Computed values

| Formula | Symmetry | Method | Shear modulus [GPa] | Young's modulus [GPa] |
|---|---|---|---|---|
| Ga3RuSc4 | P4/mmm, #123 | DFT-r2SCAN | 56 | 141 |
| HgCu2SiSe4 | I-42m, #121 | DFT-r2SCAN | 26 | 68 |
| Hf5N4 | P-3m1 | r2SCAN+D4 | 153 | 380 |
| In6SnO14H7 | P1, #1 | DFT-r2SCAN | 63 | 163 |
| MgSi2P2Cl2 | R-3m, #166 | r2SCAN+rVV10 | 21 | 52 |
| HfZnO3 | R-3c, #167 | DFT-r2SCAN | 90 | 234 |
| Ga2Ru4NbTi | P4/mmm, #123 | DFT-PBEsol | 102 | 268 |
| Hg3As4O8 | P21/c | r2SCAN+rVV10 | 9 | 24 |
| SnHfO4 | P2_1/c, #14 | DFT-r2SCAN | 84 | 219 |
| Al5ZnAs6 | P31m, #157 | DFT-r2SCAN | 29 | 76 |
| NiCu3Zn2 | Pmmm | DFT-r2SCAN | 54 | 146 |
| TaHfSi | Ima2, #46 | DFT-r2SCAN | 128 | 312 |
| PbSc2C | R-3m, #166 | DFT-PBEsol | 59 | 146 |
| Ga4ZnAs4S | Imm2, #44 | DFT-r2SCAN | 45 | 111 |
| ordered MoTe1.5Se0.5 | Pm, #6 | r2SCAN+rVV10 | 27 | 67 |
| beta-Cu2BaS2 | - | DFT-r2SCAN | 32 | 84 |